First-principles data

| crystal | space group | system | theory | remark | result | expt. |
|---|---|---|---|---|---|---|
| monoclinic Ti2GeO6 | C2 | - | PBEsol | - | average bond length from Ge to its 4 closest atoms 1.749 Å; average bond length from Ti to its 4 closest atoms 1.809 Å | - |
| cubic LiPd2Sn | Fm-3m | (1 1 0) surface plane, d_slab = 6.7 Å | PBE | - | mean distance to the closest neighbouring atom 2.655 Å; z_max − z_min of the slab's atomic positions 4.747 Å; minimum atomic pair distance r_min 2.526 Å | - |
| tetragonal Ga3As2Sb | I-4m2 | (1 0 0) surface plane, d_slab = 4.1 Å | PBEsol | - | mean distance to the closest neighbouring atom 2.449 Å; z_max − z_min of the slab's atomic positions 3.682 Å; minimum atomic pair distance r_min 2.406 Å | - |
| PdSeS | P21/c | N substituting for S, 1 in 8 | r2SCAN+rVV10 | doubtful | ΔE_sub 2.42 eV | - |
| Zr2SiGe | Pmmm | - | PBE | - | a-axis lattice constant 3.825 Å; lattice constant b 3.962 Å; c-axis lattice parameter 4.984 Å; calculated density 6.226 g/cm^3; mean distance to the closest neighbouring atom 2.754 Å; average bond length from Zr to its 4 closest atoms 2.754 Å | - |
| trigonal Ni2In3 | P-3m1 | substitutional tin impurity at the indium site (SnIn) (6-fold site), 1-in-18 replacement | LDA | - | average DOS within approximately ±0.4 eV of the Fermi level 0.356 states/eV per atom | - |
| orthorhombic WTiO4 | Imm2 | (1 0 0) surface plane, d_slab = 6.0 Å | PBEsol | - | surface energy γ 0.63 J m-2 | - |
| trigonal ordered GaTe0.5Se0.5 | P3m1 | atomically thin sheet, 1 monolayer | PET-OMat-S+D3(BJ) (machine-learned potential) | - | ΔE_f -0.34 eV/atom | - |
| CsGaS2-mC16 | C2/c | (001) surface, 11.0 Å film | PBE | - | IP 5.24 eV | - |
| BeZn3S4 | P3m1 | Cl substituting for S (site 2 of 4), 1 in 16 | r2SCAN | doubtful: the cell, or its vacuum, may be too small for this result | a-axis lattice constant 3.753 Å; c-axis lattice parameter 12.22 Å; average of the 4 shortest interatomic distances from the doping site 2.763 Å; per-atom volume change ΔV/V_0 2.042 % | - |
| Pb4SO3 | - | atomically thin sheet | LAK | doubtful: it includes the strain energy of another functional's geometry | mixing enthalpy ΔH_mix with respect to PbO and PbS in the same 2D structure 141.7 meV/atom | - |
| lonsdaleite germanium | - | (10-10) surface plane, slab thickness 10.4 Å, H-passivated | LDA | - | IP 4.41 eV | - |
| rhombohedral MnTiI6 | R3 | atomically thin sheet, 1 monolayer | PBE | - | net magnetization 0.62 μ_B/atom | - |
| monoclinic aluminium monoselenide | C2/m | atomically thin sheet, 5 layers thick | HSE06@PBE | - | IP 5.26 eV | - |
| cubic aluminium nitride | F-43m | (1 1 0) surface plane, d_slab = 6.2 Å | LDA | - | CBM depth below vacuum 3.60 eV | AlN (P63mc): electron affinity = 1.9 eV |
| HfSSe | C2/m | sheet, 3 layers | HSE06@PBE | - | IP 6.23 eV | - |